When the HgCu2SiSSe3 (010) surface (Cm, No. 8) (8.0 Å film) is calculated with hybrid DFT (HSE06), the surface energy σ is 0.36 J m-2.
We ran DFT (r2SCAN) on the K6O2Se (11-20) surface (P-31m, No. 162) (13.8 Å film) and found that its surface energy σ is 0.27 J m-2.
We ran DFT (r2SCAN) on the intermetallic MnCo4 (110) surface (I4/m, No. 87) (3.9 Å film) and found that its surface energy σ is 2.42 J m-2.
We ran DFT (LDA) on the (110) surface of Rh3Cu4 (I4/mmm) (7.5 Å film) (remark: doubtful: it includes the strain energy of another functional's geometry) and found that its surface energy σ is 2.69 J m-2.
When the intermetallic MgAg8Sn2 (110) surface (C2/m, No. 12) (3.9 Å film) is calculated with SevenNet-l3i5 (machine-learned potential), the surface energy σ is 0.73 J m-2.
When the (11-20) surface of cadmium mercury oxide (Cd2HgO3) (R-3m, No. 166) (3.4 Å film) is calculated with HISS+SOC (remark: doubtful: it includes the strain energy of another functional's geometry), the surface energy σ is 0.47 J m-2.
We ran DFT (r2SCAN) on the (11-20) surface of lead telluride (PbTe) (P63/mmc, No. 194) (13.5 Å film) and found that its surface energy σ is 0.30 J m-2.
When the (001) surface of titanium copper antimonide (TiCuSb) (I4/mmm, No. 139) (6.7 Å film) is calculated with PET-MAD-S 1.6 (machine-learned potential), the surface energy σ is 0.96 J m-2.
We ran PBEsol+D3(BJ) on the BSi2As (110) surface (I-42d, No. 122) (9.0 Å film) (remark: doubtful: it includes the strain energy of another functional's geometry) and found that its surface energy σ is 2.05 J m-2.
When the intermetallic AgCuNiSn (010) surface (P21/m, No. 11) (4.3 Å film) is calculated with MACE-MPA-0 (machine-learned potential), the surface energy σ is 0.78 J m-2.
When the intermetallic Ag4Cu3 (001) surface (C2/m, No. 12) (22.6 Å film) is calculated with r²SCAN+D4, the surface energy σ is 1.31 J m-2.
When the (010) surface of barium copper telluride (BaCu2Te2) (Pnma, No. 62) (6.6 Å film) is calculated with BEEF-vdW (remark: doubtful: it includes the strain energy of another functional's geometry), the surface energy σ is 0.44 J m-2.
When the intermetallic CoIn6Bi2 (10-10) surface (P-62m, No. 189) (20.7 Å film) is calculated with hybrid DFT (HSE06) (remark: doubtful: it includes the strain energy of another functional's geometry), the surface energy σ is 0.28 J m-2.
When the intermetallic Mg2Y (001) surface (I41/amd, No. 141) (20.6 Å film) is calculated with SevenNet-0 (machine-learned potential), the surface energy σ is 0.65 J m-2.
We ran hybrid DFT (HSE06) on the intermetallic Sn2HgBi2 (100) surface (P4/mbm, No. 127) (8.6 Å film) (remark: doubtful: it includes the strain energy of another functional's geometry) and found that its surface energy σ is 0.22 J m-2.
We ran vdW-DF3-opt2 on the (001) surface of magnesium tungsten nitride (Mg3WN3) (Cmcm, No. 63) (8.9 Å film) (remark: doubtful: it includes the strain energy of another functional's geometry) and found that its surface energy σ is 1.17 J m-2.
When the intermetallic Ta7V6 (10-11) surface (R-3m, No. 166) (12.9 Å film) is calculated with DFT (r2SCAN), the surface energy σ is 2.81 J m-2.
We ran r²SCAN+SOC on the intermetallic CaAg3In (100) surface (I4mm, No. 107) (8.2 Å film) (remark: doubtful: it includes the strain energy of another functional's geometry) and found that its surface energy σ is 0.77 J m-2.
We ran HSEsol on the (100) surface of silver copper tin selenide (Ag2CuSnSe4) (I-4, No. 82) (14.7 Å film) (remark: doubtful: it includes the strain energy of another functional's geometry) and found that its surface energy σ is 0.48 J m-2.
We ran HSEsol on the (010) surface of Ag3InSn2 (Cmcm) (8.5 Å film) (remark: doubtful: it includes the strain energy of another functional's geometry) and found that its surface energy σ is 0.86 J m-2.
When the (100) surface of MgH2OCl2 (Pnma) (13.2 Å film) is calculated with TPSS (remark: doubtful: it includes the strain energy of another functional's geometry), the surface energy σ is 0.18 J m-2.
When the Sc3SeS2 (001) surface (Immm, No. 71) (5.6 Å film) is calculated with SevenNet-0 (machine-learned potential), the surface energy σ is 1.00 J m-2.
When the (010) surface of CeRuSn (C2/m) (9.5 Å film) is calculated with N12 (remark: doubtful: it includes the strain energy of another functional's geometry), the surface energy σ is 1.28 J m-2.
When the intermetallic AgAl (100) surface (P4/nmm, No. 129) (8.6 Å film) is calculated with PET-OMAD-S (machine-learned potential), the surface energy σ is 1.17 J m-2.
We ran vdW-DF2 on the intermetallic V5Ir (100) surface (Cmmm, No. 65) (8.5 Å film) (remark: doubtful: it includes the strain energy of another functional's geometry) and found that its surface energy σ is 2.21 J m-2.
We ran SevenNet-0 (machine-learned potential) on the (11-20) surface of Ta6Nb (R-3) (12.3 Å film) and found that its surface energy σ is 2.52 J m-2.
When the (100) surface of francium gold bromide (Fr5AuBr4) (I4/mmm, No. 139) (7.8 Å film) is calculated with hybrid DFT (HSE06), the surface energy σ is 0.16 J m-2.
When the ordered Rb0.5K1.5NaAs (11-20) surface (P3m1, No. 156) (5.3 Å film) is calculated with DFT (PBEsol), the surface energy σ is 0.23 J m-2.
When the intermetallic RuCuAl3 (110) surface (I4mm, No. 107) (8.8 Å film) is calculated with PET-OMat-S (machine-learned potential), the surface energy σ is 1.22 J m-2.
When the intermetallic Hf3AuCu2Zn3 (10-10) surface (P-62m, No. 189) (6.0 Å film) is calculated with DFT (r2SCAN), the surface energy σ is 2.36 J m-2.
When the ordered ZrIn0.5Al0.5 (100) surface (I4/mmm, No. 139) (6.5 Å film) is calculated with DFT (r2SCAN), the surface energy σ is 1.48 J m-2.
We ran PET-MAD-S 1.6 (machine-learned potential) on the intermetallic ScZrCu4Ga2 (11-20) surface (P-6m2, No. 187) (10.4 Å film) and found that its surface energy σ is 1.77 J m-2.